Relaxed structures from a DFT study of the gas-phase protolysis PtF6 + CH3OH → Pt(CH3O)F5 + HF

They can include metastable forms and fragments. Learned potentials proposed many of the starting structures.

A free molecule (1 C, 5 F, 3 H, 1 O and 1 Pt atoms, triplet), relaxed in ωB97X-D3(BJ):
11
pbc="F F F"
Pt -0.406 -0.551 0.91
C 0.495 0.789 -1.496
H 0.516 1.703 -0.863
H 1.474 0.302 -1.291
H 0.33 0.999 -2.56
O -0.5 -0.042 -1.014
F -2.221 -0.197 1.079
F -0.015 1.227 1.349
F -0.758 -2.315 0.446
F -0.346 -1.049 2.716
F 1.431 -0.865 0.724

A free molecule (1 C, 5 F, 3 H, 1 O and 1 Pt atoms, singlet), relaxed in ωB97X-D3(BJ):
11
pbc="F F F"
Pt 0.536 0.851 -0.543
C -0.672 -1.363 0.897
H -0.543 -2.235 1.551
H -1.343 -0.584 1.323
H -1.147 -1.609 -0.079
O 0.548 -0.774 0.634
F 1.685 1.699 0.645
F 1.973 0.153 -1.491
F 0.555 2.369 -1.64
F -0.654 -0.015 -1.704
F -0.939 1.509 0.407

The products' complex (1 C, 6 F, 4 H, 1 O and 1 Pt atoms, triplet), relaxed in ωB97X-D3(BJ):
13
pbc="F F F"
Pt -0.086 -0.19 1.274
F -1.016 -0.738 2.805
F 1.521 -0.371 2.18
F -0.234 1.592 1.788
F -0.134 -1.797 -1.896
F 0.019 -1.992 0.716
F -1.688 -0.039 0.326
C 0.34 1.205 -1.267
H -0.298 0.501 -1.861
H -0.346 1.925 -0.789
H 1.101 1.651 -1.922
O 0.953 0.385 -0.34
H -0.13 -2.132 -1.014

The reactants' complex (1 C, 6 F, 4 H, 1 O and 1 Pt atoms, triplet), relaxed in ωB97X-D3(BJ):
13
pbc="F F F"
Pt -0.764 -1.314 0.664
F 0.081 -2.557 1.748
F 0.206 0.206 1.617
F -2.187 -1.171 1.842
F -1.55 -0.018 -0.453
F 0.673 -1.376 -0.548
F -1.645 -2.692 -0.235
C 0.935 1.62 -1.172
H 1.348 0.608 -1.396
H -0.15 1.448 -1.376
H 1.372 2.421 -1.782
O 1.076 1.857 0.168
H 0.607 0.968 0.923

An intermediate (1 C, 6 F, 4 H, 1 O and 1 Pt atoms, triplet), relaxed in ωB97X-D3(BJ):
13
pbc="F F F"
Pt 1.103 -0.67 -0.799
F 2.073 -2.188 -0.362
F 2.818 0.47 -1.383
F 1.297 -0.014 0.934
F 0.227 0.925 -1.266
F 0.929 -1.246 -2.558
F -0.452 -1.557 -0.319
C -2.107 0.566 1.435
H -1.109 0.336 1.875
H -2.672 -0.386 1.411
H -1.911 0.945 0.412
O -2.658 1.51 2.259
H 2.462 1.31 -1.639
